DFT results

With rev-vdW-DF2, we obtain for the reaction HCl* → Cl* + H* on Si-terminated Mo3Si(110) precovered with 11.8 N per nm² (1.35 nm² cell) (remark: this method missed its lab check on clean surfaces' barriers; the surface itself rearranges; the layer rearranges into a higher form than its reference, and a lower one may exist; the layer has a lower arrangement that the search missed; counts from the reactant's rearranged layer; the top may be too high, as its layer is in a higher form than the reactant's; may include a further rebuilding of the surface; the barrier may be far too high, as the top wasn't joined to the reactant; no saddle, as the path falls straight to the products) a maximum energy along the proposed path relative to the separately adsorbed products of 3.53 eV. With optB88-vdW//rev-vdW-DF2, we obtain for the reaction SiH4* → SiH3* + H* on Mo(110) precovered with 2.3 acac per nm² (1.75 nm² cell, acac: acetylacetonate) (remark: the same calculation in rev-vdW-DF2 missed its lab check on clean surfaces' barriers; the layer has a lower arrangement that the search missed; no saddle, as the path falls straight to the products) a maximum energy along the proposed path relative to the separately adsorbed products of 0.25 eV and a maximum energy along the proposed reaction path, relative to the gas-phase reactant of -1.92 eV.